compound & space group & method & volume [Å³/atom] \\
\hline
CaMgAgAuGa & C2221 & hybrid DFT (HSE06) & 21.9 \\
Lu2InSn3O6 & C2/m & N12 & 16.2 \\